| Crystal | System | Method | Remark | E$_{vac}$ − E$_{CBM}$ [eV] |
|---|---|---|---|---|
| platinum disulfide | two-dimensional crystal, lattice fixed to that of PtSe$_{2}$ | DFT-PBE | - | 4.90 |
| molybdenum disulfide | two-dimensional crystal | DFT-HSE06 | - | 4.19 |
| InAlO3 | sheet, on the lattice of GaAlO3 | DFT-PBEsol | doubtful | 7.60 |
| ordered AlSe$_{0.5}$S$_{0.5}$ | two-dimensional crystal, in-plane strain: +1%, biaxial | DFT (LDA) | - | 4.12 |
| Sn$_{3}$S$_{2}$Se$_{4}$ | two-dimensional crystal, in-plane strain: -0.8%, biaxial | DFT-HSE06 | doubtful | 4.87 |
| ordered MoS$_{0.5}$Se$_{1.5}$ | two-dimensional crystal, +4% uniaxial strain along the shortest lattice vector, other dimensions fixed | RPBE | doubtful | 4.07 |
| ordered SnSe$_{0.5}$Te$_{0.5}$ | two-dimensional crystal, in-plane strain: +1%, biaxial | HSE06@PBE | doubtful: the k-points may have missed a band edge, or a crossing of bands | 3.28 |
| SnPtS$_{4}$ | two-dimensional crystal, in-plane strain: +2%, biaxial | rSCAN | - | 5.10 |
| cadmium iodide | two-dimensional crystal | DFT-PBE | - | 3.92 |
| Sb2Te3 | sheet, +3% biaxial strain in its plane | DFT-PBEsol | - | 4.76 |
| gallium(II) sulfide | two-dimensional crystal | HSE06@PBE | - | 3.50 |
| antimony trisulfide | two-dimensional crystal | DFT-r2SCAN | - | 4.06 |
| ordered GeS$_{0.5}$Se$_{0.5}$ | two-dimensional crystal, in-plane strain: +2%, biaxial | HSE06@PBE | - | 3.23 |
| ordered Ge$_{0.5}$Sn$_{0.5}$Se$_{2}$ | two-dimensional crystal, in-plane strain: +1.6%, biaxial | DFT (LDA) | - | 5.95 |
| PbSnO$_{2}$ | two-dimensional crystal | DFT-PBEsol | - | 1.98 |
| MnBiSbTe$_{4}$ | two-dimensional crystal, in-plane strain: +1.2%, biaxial | DFT-HSE06 | - | 4.09 |